[DFT-HSE06] WMo2Ru3 in P-6m2: calculated bandgap energy = 0.0 eV
[DFT-PBEsol] Nb3VCr2Co2 in I4mm: longitudinal sound speed in the polycrystalline material = 5.959 km s⁻¹, isotropic aggregate VS = 2.572 km s⁻¹, Debye temperature from elastic constants = 363.5 K